Calculated properties

| crystal | symmetry | method | shear modulus of elasticity [GPa] | modulus of elasticity [GPa] |
|---|---|---|---|---|
| ullmannite-type IrSbSe | - | r2SCAN+rVV10 | 92 | 229 |
| Ca2Mg3CdNiS7 | P1 | r²SCAN | 45 | 113 |
| Ni2MnO4 | Imma | r2SCAN+U | 80 | 202 |
| Ti6MnSb | Pm-3 | GGA-PBEsol | 45 | 119 |
| Mn4CoNi3As4 | P-43m | r²SCAN | 51 | 135 |
| NiMoN2 | P63/mmc | r²SCAN | 73 | 199 |
| ZrTi2NbMoN5 | R3m | r²SCAN | 171 | 429 |
| Co3Ir4Sb | P4/mmm | r²SCAN | 109 | 285 |
| Ti3Mn4AlH | Pmmm | GGA-PBEsol | 78 | 203 |
| Ti5MoC2N4 | R3m | r²SCAN | 209 | 509 |
| Fe6Co2Al | R-3 | r²SCAN | 95 | 241 |
| ScTiMn3Fe | C2/m | r²SCAN | 72 | 168 |